Compound	Case	Theory	Remark	Intrinsic coercive field for forward switching, from the steepest slope of the energy path [MV/cm]	Ideal coercive field from the steepest point of the switching energy profile, backward [MV/cm]
polar orthorhombic (Pca21) HfO2 with Sn on 6.25% of the cation sites	stress-free, one quasi-random Hf30Sn2O64 cell, uniform polarization reversal with oxygen crossing the cation planes, through Pbcm	DFT (r2SCAN)	the same calculation in r2SCAN+rVV10 missed its lab check; real films switch at far lower fields	17.8	17.8
polar orthorhombic (Pca21) HfO2 with La on 6.25% of the cation sites and Nb on 6.25% of the cation sites	stress-free, one quasi-random Hf28La2Nb2O64 cell, uniform polarization reversal through the tetragonal structure	DFT-PBEsol	the same calculation in r2SCAN+rVV10 missed its lab check; the tetragonal structure is distorted; real films switch at far lower fields	15.7	16.5
Mn-doped polar orthorhombic HfO₂ (Pca2₁) with Mn on 6.25% of cation sites and charge-compensating vacancies on 3.12% of O sites	zero stress, single Hf₃₀Mn₂O₆₂ SQS cell, homogeneous polarization switching with polar and spacer layers interchanged	r²SCAN+rVV10	this method missed its lab check; real films switch at far lower fields	14.8	9.7
polar o-phase Hf₀.₅Zr₀.₅O₂ (Pca2_1) doped with Ca on 3.12% of cation sites, with 1.56% of the O sites vacant for charge compensation and a further 1.56% vacant uncompensated	no applied stress, one quasirandom Zr₁₆Hf₁₅CaO₆₂ supercell, single-domain homogeneous reversal, Pbcm-mediated, O crossing from one side of the cation planes to the other	DFT (LDA)	the same calculation in r2SCAN+rVV10 missed its lab check; real films switch at far lower fields	17.5	16.3
wurtzite AlN with Lu on 16.7% of the cation sites	(0001) film at -3% biaxial strain, one quasi-random Al40Lu8N48 cell, uniform polarization reversal through the layered hexagonal structure	DFT-PBEsol	the same calculation in r2SCAN+rVV10 missed its lab check; real films switch at far lower fields	43.8	43.6
ZrO₂:(Gd,F) in the polar Pca2₁ phase, 6.25% cation-site Gd and 3.12% anion-site F	zero stress, single Zr₃₀Gd₂O₆₂F₂ SQS cell, homogeneous polarization switching with polar and spacer layers interchanged	DFT (LDA)	the same calculation in r2SCAN+rVV10 missed its lab check; real films switch at far lower fields	8.7	5.3
Pca2₁ ZrO₂ with 3.12% Si on the cation sites	zero stress, one Zr₃₁SiO₆₄ SQS supercell, coherent switching path through the t-phase	DFT-PBEsol	the same calculation in r2SCAN+rVV10 missed its lab check; real films switch at far lower fields	7.3	7.2
Pca2₁ ZrO₂ with 6.25% Te on the cation sites	no applied stress, one quasirandom Zr₃₀Te₂O₆₄ supercell, single-domain homogeneous reversal, Pbcm-mediated, O crossing from one side of the cation planes to the other	DFT (r2SCAN)	the same calculation in r2SCAN+rVV10 missed its lab check; real films switch at far lower fields	15.9	17.1
wurtzite Al₀.₇₅Sc₀.₂₅N with Mg on 6.25% of the cation sites and compensating vacancies on 2.08% of the N sites	zero stress, one Al₃₃Sc₁₂Mg₃N₄₇ SQS supercell, coherent switching path through the planar layered-hexagonal structure	DFT-PBEsol	the same calculation in r2SCAN+rVV10 missed its lab check; real films switch at far lower fields	11.7	9.1
Pca2₁ Hf₀.₅Zr₀.₅O₂ with 6.25% Ce on the cation sites	(001) thin film, in-plane biaxial strain -2%, one Hf₁₅Zr₁₅Ce₂O₆₄ quasirandom supercell, homogeneous ferroelectric switching along the polar/spacer layer-exchange path	DFT-PBEsol	the same calculation in r2SCAN+rVV10 missed its lab check; real films switch at far lower fields	12.4	12.2
polar orthorhombic (Pca21) ZrO2 with La on 6.25% of the cation sites and compensating vacancies on 1.56% of the O sites, with the dopants filling adjacent cation planes in turn, normal to the polar phase's b axis	stress-free, Zr30La2O63 cell, uniform polarization reversal with oxygen crossing the cation planes, through Pbcm	DFT (r2SCAN)	the same calculation in r2SCAN+rVV10 missed its lab check; real films switch at far lower fields	15.9	15.9
wurtzite GaN with 16.7% Mg and 16.7% Si on the cation sublattice	zero stress, one Ga₃₂Mg₈Si₈N₄₈ SQS supercell, coherent switching path through the planar layered-hexagonal structure	DFT-PBEsol	the same calculation in r2SCAN+rVV10 missed its lab check; real films switch at far lower fields	40.2	41.6
Pca2₁ HfO₂ with 25% Zr on the cation sites	no applied stress, one quasirandom Hf₂₄Zr₈O₆₄ supercell, single-domain homogeneous reversal, Pbcm-mediated, O crossing from one side of the cation planes to the other	DFT (LDA)	the same calculation in r2SCAN+rVV10 missed its lab check; real films switch at far lower fields	17.2	17.3
polar orthorhombic (Pca21) HfO2 with Al on 6.25% of the cation sites and compensating vacancies on 1.56% of the O sites	(001) film at -3% biaxial strain, one quasi-random Hf30Al2O63 cell, uniform polarization reversal with oxygen crossing the cation planes, through Pbcm	r²SCAN+rVV10	this method missed its lab check; real films switch at far lower fields	17.0	14.2
polar orthorhombic (Pca21) ZrO2 with Sc on 6.25% of the cation sites and compensating vacancies on 1.56% of the O sites	(111) film at -3% biaxial strain, one quasi-random Zr30Sc2O63 cell, uniform polarization reversal with the polar and spacer layers swapping roles	DFT (r2SCAN)	the same calculation in r2SCAN+rVV10 missed its lab check; real films switch at far lower fields	10.7	8.2
polar o-phase HfO₂ (Pca2_1) doped with Sc on 6.25% of cation sites, with 1.56% of the O sites vacant for charge compensation and a further 1.56% vacant uncompensated	zero stress, one Hf₃₀Sc₂O₆₂ SQS supercell, coherent switching path through the t-phase	r²SCAN+rVV10	this method missed its lab check; real films switch at far lower fields	16.6	14.6
Pca21-phase ZrO₂ with Ge on 6.25% of cation sites, the Ge dopants taking adjacent cation planes normal to the polar phase's c axis in succession	uniform switching with interconversion of polar and spacer layers, Zr₃₀Ge₂O₆₄ supercell, no external stress	DFT (r2SCAN)	the same calculation in r2SCAN+rVV10 missed its lab check; real films switch at far lower fields	4.1	6.7
polar orthorhombic (space group No. 29) ZrO₂ with Ge on 3.12% of cation sites and uncompensated V_O on 3.12% of the O sublattice	zero stress, one Zr₃₁GeO₆₂ SQS supercell, coherent switching path through the t-phase	DFT (LDA)	the same calculation in r2SCAN+rVV10 missed its lab check; real films switch at far lower fields	9.4	10.4
polar orthorhombic (Pca21) Hf0.5Zr0.5O2 with Sr on 3.12% of the cation sites and compensating vacancies on 1.56% of the O sites	stress-free, one quasi-random Zr16Hf15SrO63 cell, uniform polarization reversal through the tetragonal structure	DFT (LDA)	the same calculation in r2SCAN+rVV10 missed its lab check; real films switch at far lower fields	9.6	7.5
polar orthorhombic (Pca21) HfO2 with Y on 12.5% of the cation sites and compensating vacancies on 3.12% of the O sites, with the dopants filling adjacent cation planes in turn, normal to the polar phase's a axis	stress-free, Hf28Y4O62 cell, uniform polarization reversal with the polar and spacer layers swapping roles	DFT (r2SCAN)	the same calculation in r2SCAN+rVV10 missed its lab check; real films switch at far lower fields	9.9	8.4
Hf₀.₅Zr₀.₅O₂ in the polar orthorhombic Pca2_1 structure with W replacing 12.5% of the cations and 6.25% of the cation sites left empty for charge compensation	no applied stress, one quasirandom Zr₁₄Hf₁₂W₄O₆₄ supercell, single-domain homogeneous reversal, Pbcm-mediated, O crossing from one side of the cation planes to the other	r²SCAN+rVV10	this method missed its lab check; the polar phase is strongly distorted; real films switch at far lower fields	19.6	17.0
Gd-doped polar orthorhombic ZrO₂ (Pca2₁) with Gd on 6.25% of cation sites and charge-compensating vacancies on 1.56% of O sites	(111) thin film, in-plane biaxial strain -2%, one Zr₃₀Gd₂O₆₃ quasirandom supercell, homogeneous ferroelectric switching with the path passing through the tetragonal polymorph	r²SCAN+rVV10	this method missed its lab check; the polar phase is strongly distorted; real films switch at far lower fields	8.7	5.3
polar orthorhombic (Pca21) Hf0.5Zr0.5O2 with Sc on 6.25% of the cation sites and compensating vacancies on 1.56% of the O sites	(001) film at -1% biaxial strain, one quasi-random Hf15Zr15Sc2O63 cell, uniform polarization reversal through the tetragonal structure	DFT (r2SCAN)	the same calculation in r2SCAN+rVV10 missed its lab check; real films switch at far lower fields	11.6	11.0
AlN (wurtzite), B content 8.33% of cation sites	uniform switching path through layered-hexagonal, (0001) film, ε_biax = +3%, one quasirandom Al₄₄B₄N₄₈ cell	DFT-PBEsol	the same calculation in r2SCAN+rVV10 missed its lab check; real films switch at far lower fields	22.6	22.8
Hf₀.₅Zr₀.₅O₂:(V,N) in the polar Pca2₁ phase, 12.5% cation-site V and 6.25% anion-site N	zero stress, one Hf₁₄Zr₁₄V₄O₆₀N₄ SQS supercell, coherent switching path through the t-phase	DFT-PBEsol	the same calculation in r2SCAN+rVV10 missed its lab check; the tetragonal structure is distorted; real films switch at far lower fields	29.5	19.5
wurtzite AlN with Mg on 25% of the cation sites and Si on 25% of the cation sites	stress-free, one quasi-random Al24Mg12Si12N48 cell, uniform polarization reversal through the layered hexagonal structure	DFT (r2SCAN)	the same calculation in r2SCAN+rVV10 missed its lab check; real films switch at far lower fields	36.5	34.8
wurtzite Al0.75Sc0.25N with Ga on 8.33% of the cation sites	(0001) film at +2% biaxial strain, one quasi-random Al32Sc12Ga4N48 cell, uniform polarization reversal through the layered hexagonal structure	DFT-PBEsol	the same calculation in r2SCAN+rVV10 missed its lab check; real films switch at far lower fields	16.4	15.9
Pca21-phase Hf₀.₅Zr₀.₅O₂ doped with 6.25% Y and 3.12% Ti (cation-site basis) and containing 1.56% compensating O vacancies (O-site basis)	zero stress, one Zr₁₅Hf₁₄Y₂TiO₆₃ SQS supercell, coherent switching path through the t-phase	DFT (r2SCAN)	the same calculation in r2SCAN+rVV10 missed its lab check; real films switch at far lower fields	9.8	9.8
AlN (wurtzite), In content 25% of cation sites	zero stress, one Al₃₆In₁₂N₄₈ SQS supercell, coherent switching path through the planar layered-hexagonal structure	DFT (LDA)	the same calculation in r2SCAN+rVV10 missed its lab check; real films switch at far lower fields	34.4	34.1
polar orthorhombic (Pca21) Hf0.5Zr0.5O2 with Ni on 9.38% of the cation sites and compensating vacancies on 4.69% of the O sites	stress-free, one quasi-random Zr15Hf14Ni3O61 cell, uniform polarization reversal through the tetragonal structure	DFT (r2SCAN)	the same calculation in r2SCAN+rVV10 missed its lab check; real films switch at far lower fields	8.5	4.1
wurtzite GaN with 8.33% Zn and 4.17% Ta on the cation sublattice	zero stress, one Ga₄₂Zn₄Ta₂N₄₈ SQS supercell, coherent switching path through the planar layered-hexagonal structure	DFT (LDA)	the same calculation in r2SCAN+rVV10 missed its lab check; real films switch at far lower fields	33.7	34.7
Sr-doped polar orthorhombic HfO₂ (Pca2₁) with Sr on 3.12% of cation sites and charge-compensating vacancies on 1.56% of O sites	(111) thin film, in-plane biaxial strain 0%, one Hf₃₁SrO₆₃ quasirandom supercell, homogeneous ferroelectric switching along the polar/spacer layer-exchange path	DFT-PBEsol	the same calculation in r2SCAN+rVV10 missed its lab check; another path to the same state is lower; real films switch at far lower fields	14.6	12.4